Si, In–Fe defect pair (In_{Si}–Fe_{i}), charge +1, spin 2, about Cs symmetry, nucleus: Si with 4 Si at 2.35 to 2.40 Å and 1 Fe at 2.74 Å, 2.74 Å from the atom with the most spin, mean of 2 alike by HSE06 hybrid DFT => net spin within the atom's Voronoi cell 0.024 electrons, s-orbital spin population in the atom's PAW sphere 0.002 electrons, integrated p spin density inside the atomic PAW sphere 0.009 electrons, integrated d spin density inside the atomic PAW sphere 0.002 electrons